{"formula": "rhombohedral Ag2In2SnSb", "sg": "R3m, no. 160", "xc": "DFT-LDA", "density of states within about 0.2 eV of the Fermi level [states/eV per atom]": 0.362}
{"formula": "cubic Ta7Ir", "sg": "Pm-3, no. 200", "xc": "vdW-DF-cx", "density of states within about 0.2 eV of the Fermi level [states/eV per atom]": 0.865}